Simulation summary

1. oxidative attack of H2O2 together with HCl on the Si–Si bond of the silicon model cluster Si(SiH3)F2-SiH3 in water, 3 extra waters included explicitly, relative to the preassociated etchant at 1 M, multistep oxidation path: LC-ωPBE-D3(BJ)/SMD//B3LYP-D4 (remark: this method missed its lab check; the change with temperature is unreliable) per-bond log10 TST rate (rate in s⁻¹) for 1 M preassociated etchant at T = 80 °C -2.3